{"formula": "diamond cubic silicon", "case": "C at a substitutional site complexed with N at a substitutional site, defect charge -1, point group C3v", "xc": "HSE06 at r2SCAN's lattice", "mean distance from C to 3 Si neighbours (for the defect's C, 64-site cell, one k-point) [Å]": 1.871, "mean distance from N to 3 Si neighbours (for the defect's N, 64-site cell, one k-point) [Å]": 1.836}